At the rev-vdW-DF2 level, ordered SiSe₀.₂₅S₀.₇₅ (P1, no. 1) (remark: doubtful: the cell may not be fully relaxed) shows a SiSe–SiS mixing energy (Cmc21 endmembers as reference) of 3.601 meV/atom.